Calculations on a surface Hf atom (bonded to 6 O, and to Ru of the adsorbate; 1.6 Å below the adsorbate-free surface's top heavy atom) beside the adsorbed product of the step O-H* + Ru(EtCp)(dmpd) → O-Ru(EtCp)* + Hdmpd (dmpd = 2,4-dimethylpentadienyl) on hydroxylated (-111) face of monoclinic-phase HfO2 bearing 2.3 terminal and 2.3 bridging OH groups per square nanometer (surface concentration Γ = 0.76 nm⁻²) with HSE06 ΔSCF on r2SCAN+rVV10 geometries (remark: its lab check passed, but had no case like this; its calibration, in a metal, may not carry over; the product may have lower forms; less sure for a transition metal in a compound) yield an EB(Hf 4f7/2) (adsorbate-free surface E_vac = 0, calibrated to one experimental line) of 21.01 eV.